monoclinic YAgMgTe<sub>3</sub> [P2<sub>1</sub>/m] by r²SCAN+rVV10 shifted to the HSE06 gap -> computed onset–gap separation (E<sub>onset</sub> − E<sub>gap</sub>) 0.14 eV, direct-transition absorption onset at α = 10 × 10⁴ cm⁻¹ 2.24 eV, α<sub>direct</sub> at λ = 589 nm 5.5 per μm, ideal PCE at 0.5 μm absorber thickness (direct transitions only) 24.4 %
rhombohedral Ca<sub>2</sub>Ag<sub>3</sub> [R-3m] by DFT (r2SCAN) -> V/N 25.4 Å^3/atom
monoclinic Tl<sub>5</sub>NpO<sub>6</sub> [C2/m] by hybrid DFT (HSE06) -> computed energy gap 2.10 eV
tetragonal Ca<sub>2</sub>Rh<sub>5</sub>Ga<sub>2</sub>Ge [P4/mbm] by DFT (r2SCAN) -> ⟨V<sub>Bader</sub>⟩(Ca) 12.4 Å³, ⟨V<sub>Bader</sub>⟩(Rh) 19.8 Å³, ⟨V<sub>Bader</sub>⟩(Ga) 12.5 Å³, ⟨V<sub>Bader</sub>⟩(Ge) 14.0 Å³
tetragonal Ba<sub>2</sub>Cd [I4/mmm] by r²SCAN+rVV10 -> formation energy -0.25 eV atom⁻¹
triclinic BaAgHgF<sub>6</sub> [P1] by DFT (r2SCAN) -> spontaneous magnetization 0.072 T
cubic Ca<sub>2</sub>Rh [Fm-3m] by DFT (r2SCAN) -> ⟨V<sub>Bader</sub>⟩(Ca) 16.8 Å³, ⟨V<sub>Bader</sub>⟩(Rh) 47.9 Å³
Nb3NiSi3 [C2/m] by DFT (r2SCAN) -> elastic tensor component C<sub>11</sub> 344 GPa, elastic tensor component C<sub>12</sub> 155 GPa, elastic tensor component C<sub>13</sub> 133 GPa, elastic tensor component C<sub>22</sub> 303 GPa, elastic tensor component C<sub>23</sub> 153 GPa, elastic tensor component C<sub>33</sub> 340 GPa
β-barium metaphosphate by DFT (r2SCAN) -> conduction-band density-of-states effective mass 0.49 m_e, effective density of states in the conduction band at 300 K 8.7e+18 cm⁻³, energy distance from the lowest conduction band to the next 0.62 eV, m<sub>h</sub>* 6.5 m_e, hole DOS effective mass 7.3 m_e, N<sub>v</sub> at 300 K 5e+20 cm⁻³
orthorhombic La<sub>4</sub>BiSe<sub>3</sub> [Pmmm] by r²SCAN+rVV10 -> DOS(E<sub>F</sub>) (with SOC) 0.57 per eV per atom
IrSb2 [Pnnm], 121Sb Mössbauer spectrum by DFT (r2SCAN) -> Sb IS vs. InSb 0.19 mm/s, eQV_zz(Sb) 7.35 mm/s, electric field gradient (EFG) V<sub>zz</sub> at antimony nuclei -16.8 ×10²¹ V/m², η<sub>Q</sub>(Sb) 0.34
CsCl-type YbIn by DFT (r2SCAN) -> ε<sub>2</sub>^inter(0.5 eV) 59, ε<sub>2</sub>^inter(0.75 eV) 56, ε<sub>2</sub>^inter(1 eV) 23, ε<sub>2</sub>^inter(1.25 eV) 21, ε<sub>2</sub>^inter(1.5 eV) 15, ε<sub>2</sub>^inter(2 eV) 19